{"formula": "InGaZnO4 with an amorphous structure", "case": "reaction Zn-O + NH3 → Zn-NH2 + H-O of one molecule with one Zn-O bond, at one 1.95 Å bond picked for a low transition state and for a low product, with the attacked Zn bonded to 4 O, and the leaving O to 2 Zn, 1 Ga and 1 In at angles of 90°, 104° and 157° to the bond", "xc": "r2SCAN on r2SCAN+rVV10 geometries", "remark": "barely checked against measurements; a learned potential made the glass; other bonds change too; probably about 0.2 eV too low, to judge by coupled cluster on molecules; the search is unsure in glasses with a metal; the attacked bond doesn't fully break; a higher saddle may lie on the way", "energy of the transition state with respect to the separated reactants (free molecule and glass) [eV]": 0.32}
{"formula": "hafnon (HfSiO4)", "case": "antimony interstitial migration, path: the lowest for long-range travel along one line, charge -1", "xc": "DFT (PBEsol)", "remark": "not checked against measurements", "migration barrier [eV]": 0.49}